We ran PBEsol ΔSCF on r2SCAN+rVV10 geometries on an O atom (in Cl3HMoO; bonded to H and Mo, and to Hf of the surface) of the adsorbed product of the step O-MoCl4* + H2O → O-MoCl3(OH)* + HCl (earlier: MoCl5 binds at O-H and loses Cl as HCl) on (-111)-oriented monoclinic HfO$_2$ after surface hydroxylation (2.3 × 10¹⁴ terminal and 2.3 × 10¹⁴ bridging OH groups/cm²) (surface concentration Γ = 0.76 nm⁻²) (remark: its lab check passed, but had no case like this; the product may have lower forms) and found that its O 1s binding energy (referenced to the vacuum level of the adsorbate-free surface, calibrated to one measured line) is 536.87 eV and its ΔBE(O 1s) vs. the substrate peak is 1.52 eV.
We ran HSE06 ΔSCF on r2SCAN+rVV10 geometries on a surface O atom (bonded to H and Zr; accepting an H bond from O; 0.3 Å above the adsorbate-free surface's top heavy atom) beside intact adsorbed H2O on hydroxylated m-ZrO$_2$(-111) slab with 4.5 bridge-bonded OH per nm² of surface (surface concentration Γ = 0.75 nm⁻²) (remark: its lab check passed, but had no case like this; a bond of the surface opens) and found that its O 1s binding energy (referenced to the vacuum level of the adsorbate-free surface, calibrated to one measured line) is 535.88 eV and its ΔBE(O 1s) vs. the substrate peak is 1.25 eV.
We ran r2SCAN ΔSCF on r2SCAN+rVV10 geometries on a surface O atom (bonded to H and Zn, and to Sn of the adsorbate; 0.7 Å above the adsorbate-free surface's top heavy atom) beside the adsorbed product of the step O-Sn(OMe)3* + H2O → O-Sn(OH)(OMe)2* + MeOH (earlier: Sn(OMe)4 monomer binds at O-H and loses OMe as MeOH) on (0001)-oriented wurtzite-phase ZnO, surface-hydroxylated to 5.6 bridging OH groups/nm² (surface concentration Γ = 0.92 nm⁻²) (remark: its lab check passed, but had no case like this; the slab has an unscreened polarization field; the slab's own field lowers the top's lines by roughly 0.2 eV against the substrate's; the product may have lower forms) and found that its O 1s binding energy (referenced to the vacuum level of the adsorbate-free surface, calibrated to one measured line) is 535.31 eV, its ΔBE(O 1s) vs. the substrate peak is 2.03 eV and its initial-state O 1s chemical shift referenced to the substrate signal is 0.92 eV.
We ran r2SCAN ΔSCF on r2SCAN+rVV10 geometries on a surface O atom (bonded to H and Si, and to Hf of the adsorbate; level with the adsorbate-free surface's top heavy atom) beside the adsorbed product of the step O-Hf(NEt2)3* + H → O-Hf(NEt2)2* + HNEt2 (earlier: Hf(NEt2)4 binds at O-H and loses NEt2 as HNEt2) on hydroxylated α-cristobalite SiO$_2$(101) (single silanols, 4.9 OH/nm²) (surface concentration Γ = 0.61 nm⁻²) (remark: its lab check passed, but had no case like this; the product may have lower forms) and found that its O 1s binding energy (referenced to the vacuum level of the adsorbate-free surface, calibrated to one measured line) is 538.83 eV, its ΔBE(O 1s) vs. the substrate peak is 0.86 eV, its initial-state O 1s chemical shift referenced to the substrate signal is 0.87 eV and its O 1s final-state shift vs. the substrate line is -0.01 eV.